First-principles data

Compound & Symmetry & Case & Functional & Remark & Result \\
\hline
MnCu$_2$Ge & Cmcm & - & LDA & - & DOS within ~0.4 eV of E$_F$ 0.534 states/eV per atom; spin polarization near the Fermi level -15.53 %; maximum site-projected spin moment 2.930 μ_B \\
Lu5Ir2 & C2/c & (110) surface, 11.6 Å film & PBEsol & - & DOS within ~0.2 eV of E$_F$ 0.834 states/eV per atom \\
Sc$_5$Se$_4$ & I4/m & - & r2SCAN & - & cell parameter a 10.53 angstrom; lattice parameter c 3.764 angstrom \\
ordered MoTa$_{0.5}$Nb$_{1.5}$AlC$_3$ & Pm & - & PET-MAD-S 1.6 (machine-learned potential) & - & E$_{form}$ -0.3 eV/atom \\
Ta$_2$SnSe$_4$ & Cm & neutral Ta antisite on the Se site ($\mathrm{Ta_{Se}}$) (3-fold site), 35-atom supercell & HSE06 & - & DOS within ~0.4 eV of E$_F$ 0.221 states/eV per atom \\
MgAg$_2$SiS$_4$ & I$\bar{4}$2m & - & HSEsol & - & calculated E$_{gap}$ 2.5 eV \\
BaCaZn & P4/nmm & (1 0 1)-oriented surface, 11.1 Å thick layer & HSE06 & - & electron work function 2.8 eV \\
Ni$_4$Al & - & (001) thin film, around 7 angstroms thick, outermost aluminum swapped out for indium & PBEsol & - & electron work function 4.8 eV \\
Ca$_2$PtAu & Amm2 & (0 1 0)-oriented surface, 3.9 Å thick layer & r2SCAN+SOC & doubtful: it includes the strain energy of another functional's geometry & surface formation energy 0.9 J/m^2 \\
Co2 Cu1 F8 Sr1 & Cmmm, orthorhombic & (100) facet, 10.2 Å film & r2SCAN & - & IP 5.9 eV \\
MnFe$_2$PdNi$_2$ & P4/mmm & - & PBEsol & - & incompressibility 183 GPa \\
NbVB & I4/mmm & - & HSEsol & - & DOS within ~0.4 eV of E$_F$ 0.354 states/eV per atom \\
CsHIF$_7$ & P$\bar{1}$ & K substituting for Cs ($\mathrm{K_{Cs}}$), 1 of 4 replaced & HSE06 & - & substitutional energy 0.2 eV \\
Pd3Au2Al & Cmmm & - & r2SCAN+SOC & doubtful: it includes the strain energy of another functional's geometry & E$_{form}$ -0.5 eV/atom \\
ZrAuCu & I4mm & (1 0 0)-oriented surface, 5.1 Å thick layer & PBEsol & - & DOS within ~0.2 eV of E$_F$ 0.844 states/eV per atom \\
ordered Ge$_2$BiTa$_{0.5}$Nb$_{0.5}$O$_6$ & P1 & - & r2SCAN+rVV10 & - & hole eff. mass (directional harmonic avg.) 0.772 m₀ \\
AgNb$_3$O$_8$ & Cm & S substituting for O ($\mathrm{S_{O}}$) (site 7 of 8), dopant: S, 12.5% & HSE06 & - & calculated largest gap near E$_F$ 2.773 eV; calculated HOMO-LUMO gap 2.773 eV \\
Au$_4$GaSnSb$_2$ & I4/mmm & neutral Sb antisite on the Au site ($\mathrm{Sb_{Au}}$) (next to 1 Ga, 4 Sb and 1 Sn), 32-atom supercell, referenced to the pure elements & SCAN+rVV10 & doubtful: it includes the strain energy of another functional's geometry & formation energy E$_f$ 0.2 eV \\
Na4InBr5 & I4/m & - & PBEsol & - & elastic modulus C$_{13}$ 9.04 GPa; elastic modulus C$_{33}$ 44.47 GPa; elastic modulus C$_{44}$ 6.51 GPa; ν$_H$ 0.296; aggregate compressional wave velocity V$_P$ 3.090 km/s; transverse sound velocity v$_t$ of the polycrystalline aggregate 1.663 km/s \\
Ni$_2$CuAl & Pmmm & - & PET-OMat-S (machine-learned potential) & - & volume per atom 12 A^3/atom \\
Ge3 S1 Se1 Te1 & Cm, monoclinic & (010) facet, 5.9 Å film & r2SCAN+rVV10 & - & IP 4.9 eV \\
CaLaPTe & R3m & (11$\bar{2}$0)-oriented surface, 19.5 Å thick layer & HSE06 & - & IP 4.3 eV \\
Y6Rh5Pd & Cmmm & - & HSE06 & - & DOS within ~0.4 eV of E$_F$ 0.410 states/eV per atom \\
MgAu$_2$Ga & P6$_3$/mmc & (10$\bar{1}$0)-oriented surface, 7.6 Å thick layer & vdW-DF-cx & - & electron work function 4.2 eV \\